Computed values

[PET-OMAD-S (machine-learned potential)] In₂AgSb (Cm) (remark: without LO-TO splitting): maximum zone-center phonon frequency (no LO-TO splitting) = 136 1/cm
[DFT (PBEsol)] Pb2CdSnSe4 (P2/m) (remark: without LO-TO splitting): maximum zone-center phonon frequency (no LO-TO splitting) = 148 1/cm
[EAM (force field)] Al₃CuTi₄ (P4/mmm) (remark: without LO-TO splitting): maximum zone-center phonon frequency (no LO-TO splitting) = 288 1/cm
[r2SCAN meta-GGA] Ga₅P₂As₃ (Cm), at p = 6 GPa (remark: without LO-TO splitting): maximum zone-center phonon frequency (no LO-TO splitting) = 398 1/cm